tetragonal RuCuGa₂ (P4/mmm) by r2SCAN meta-GGA => density 9.42 g/cm³, formation energy ΔE_cp relative to the most competing phases 102 meV/atom, cohesive energy E_c 4.19 eV/atom, DOS(E_F) 0.29 per eV per atom
cubic RbWO₃ (Pm3̄m) by r2SCAN meta-GGA => density 8.44 g/cm³, formation energy ΔE_cp relative to the most competing phases 83 meV/atom, cohesive energy E_c 5.67 eV/atom, DOS(E_F) 0.20 per eV per atom
monoclinic SrMgZn₄P₄ (C2/m) by GGA-PBEsol => density 4.45 g/cm³
hexagonal PbTaS₂ (P6₃/mmc) by r2SCAN+rVV10 => density 8.71 g/cm³, formation energy ΔE_cp relative to the most competing phases -31 meV/atom, cohesive energy E_c 5.42 eV/atom, DOS(E_F) 0.28 per eV per atom
tetragonal Ga₅Si₁₁As₄ (P4̄m2) by r2SCAN meta-GGA => density 3.73 g/cm³, formation energy ΔE_cp relative to the most competing phases 33 meV/atom, cohesive energy E_c 4.00 eV/atom, DOS(E_F) 0.09 per eV per atom
monoclinic Ca₂P₂Se₆ (P2₁/c) by r2SCAN meta-GGA => density 4.04 g/cm³, formation energy ΔE_cp relative to the most competing phases -83 meV/atom, cohesive energy E_c 3.67 eV/atom
ZrO2 (P-43m) by r2SCAN meta-GGA => density 6.12 g/cm³, formation energy ΔE_cp relative to the most competing phases 38 meV/atom, cohesive energy E_c 7.50 eV/atom; vs experiment: ZrO2 (phase not stated): density = 6.1 g/cm³ (ceramic, hot isostatically pressed), cohesive energy = 7.573 eV per atom (heats of formation)
tetragonal Ni₂Be₂Al (I4/mmm) by r2SCAN meta-GGA => density 5.18 g/cm³, formation energy ΔE_cp relative to the most competing phases 267 meV/atom, cohesive energy E_c 4.31 eV/atom, DOS(E_F) 0.27 per eV per atom